D019 Fe3Ge in P63/mmc (+2.4% uniaxial strain along [0001], other dimensions held) was studied in DFT-PBEsol, where its computed band gap equals 0.0 eV.
Pb4SSe2Te in Cmmm was studied in DFT-HSE06, where its volume equals 30 Å³ per atom.